Simulation summary

* AuNa₄HCl₂ (P2/m, #10): HSE06 heat of formation -0.97 eV per atom
* InAu₂Ca (P4/mmm, #123): MS2 heat of formation -0.51 eV per atom
* MgSnF6 (Fm-3m): HSE06 heat of formation -3.05 eV per atom
* TiZrSnS6 (Cm): r2SCAN+rVV10 (remark: doubtful: it includes the strain energy of another functional's geometry) heat of formation -1.30 eV per atom
* Hg₆S₄SeTe (P3m1, #156): PBEsol heat of formation -0.17 eV per atom
* Rh₂SbAsSe₂ (P2₁, #4): TM heat of formation -0.57 eV per atom
* Hf₃Sr₃Sb₂P₄ (P-1, #2): PBEsol heat of formation -1.04 eV per atom
* Al₄AuRhY₂ (Amm2, #38): LDA (remark: doubtful: it includes the strain energy of another functional's geometry) heat of formation -0.80 eV per atom